DFT results

Q: What does r2SCAN+rVV10 give for Pca2_1 ZrO₂:Y with 6.25% Y on the cation sublattice and 1.56% compensating plus 3.12% uncompensated V_O on the O sublattice (stress-free, one quasi-random Zr30Y2O61 cell, uniform polarization reversal through the tetragonal structure)?
A: The saddle-point volume per cation site is 34.22 Å³ and the calculated E_gap (at the transition state) is 1.0 eV.

Task: estimate the r2SCAN ΔSCF on r2SCAN+rVV10 geometries result for a Si atom (in C3H7Cl2Si; bonded to C and 2 Cl, and to O of the surface) of the adsorbed product of the step O-H* + Si(nPr)Cl3 → O-Si(nPr)Cl2* + HCl on amorphous SiO2 with 4.1 OH per nm² (coverage 0.69 per nm²) (remark: its lab check passed, but had no case like this; one small patch, and a learned potential made the glass; the surface is metastable, as it has a lower form; the product may have lower forms).
Answer: Si 2p3/2 BE (vs. E_vac of the adsorbate-free surface, one-point calibration to experiment) 108.47 eV, EB(Si 2p3/2) − EB(substrate Si 2p3/2) -0.39 eV, initial-state term of ΔEB(Si 2p3/2) relative to the substrate line -0.07 eV and screening component of the substrate-referenced silicon 2p3/2 binding-energy shift -0.32 eV